DFT results

- monoclinic Ba₈PtSi₂O₁₄ (C2/m), conduction electrons: HSE06 + spin-orbit coupling S (300 K, doping 1e+18 cm⁻³) -702 μV/K, S (300 K, doping 1e+19 cm⁻³) -503 μV/K, S (300 K, doping 1e+20 cm⁻³) -304 μV/K, S (300 K, doping 1e+21 cm⁻³) -97 μV/K
- hexagonal LaTiGe₃ (P6₃/mmc), conduction electrons: HSE06 + spin-orbit coupling S (300 K, doping 1e+18 cm⁻³) -10 μV/K, S (300 K, doping 1e+19 cm⁻³) -10 μV/K, S (300 K, doping 1e+20 cm⁻³) -11 μV/K, S (300 K, doping 1e+21 cm⁻³) -10 μV/K
- AgP2 (P21/c), holes: HSE06 + spin-orbit coupling S (300 K, doping 1e+18 cm⁻³) 400 μV/K, S (300 K, doping 1e+19 cm⁻³) 209 μV/K, S (300 K, doping 1e+20 cm⁻³) 81 μV/K, S (300 K, doping 1e+21 cm⁻³) 40 μV/K
- orthorhombic SiP₂ (Pbam), conduction electrons: r²SCAN + spin-orbit coupling S (300 K, doping 1e+18 cm⁻³) -533 μV/K, S (300 K, doping 1e+19 cm⁻³) -338 μV/K, S (300 K, doping 1e+20 cm⁻³) -167 μV/K, S (300 K, doping 1e+21 cm⁻³) -58 μV/K
- tetragonal Mg₆CdZnO₈ (P4/mmm), conduction electrons: r²SCAN + spin-orbit coupling S (300 K, doping 1e+18 cm⁻³) -354 μV/K, S (300 K, doping 1e+19 cm⁻³) -169 μV/K, S (300 K, doping 1e+20 cm⁻³) -48 μV/K
- rhombohedral Bi₂TeSe₂ (R3m), holes: HSE06 + spin-orbit coupling S (300 K, doping 1e+18 cm⁻³) 97 μV/K, S (300 K, doping 1e+19 cm⁻³) 151 μV/K, S (300 K, doping 1e+20 cm⁻³) 121 μV/K, S (300 K, doping 1e+21 cm⁻³) 36 μV/K
- Mg3In2F8 (C2/m), electrons: r²SCAN + spin-orbit coupling S (300 K, doping 1e+18 cm⁻³) -581 μV/K, S (300 K, doping 1e+19 cm⁻³) -384 μV/K, S (300 K, doping 1e+20 cm⁻³) -196 μV/K, S (300 K, doping 1e+21 cm⁻³) -59 μV/K
- tetragonal Ag₂CdGeTe₄ (I-4), holes: HSE06 + spin-orbit coupling S (300 K, doping 1e+18 cm⁻³) 423 μV/K, S (300 K, doping 1e+19 cm⁻³) 239 μV/K, S (300 K, doping 1e+20 cm⁻³) 96 μV/K, S (300 K, doping 1e+21 cm⁻³) 29 μV/K